Calculated properties

rev-vdW-DF2 gives the reaction SiFCH3* → CH3* + SiF* on Si-terminated MnP-type RhSi(011) (axes b < a < c) a breaking C-Si bond distance at the TS of 2.20 Å, a ν_imag of the transition state (magnitude, slab frozen) of 217 1/cm, a q_ads(TS), net Bader charge of 0.21 e and a zero-point vibrational energy correction to the forward reaction barrier of -0.05 eV.
rev-vdW-DF2 gives the decomposition of surface-bound SiH3CH3 to surface-bound CH3 and SiH3 on silicon-terminated tetragonal MoSi2(112) (remark: the surface itself rearranges) a breaking C-Si bond distance at the TS of 2.22 Å, a ν_imag of the transition state (magnitude, slab frozen) of 236 1/cm, a q_ads(TS), net Bader charge of -0.16 e and a zero-point vibrational energy correction to the forward reaction barrier of -0.04 eV.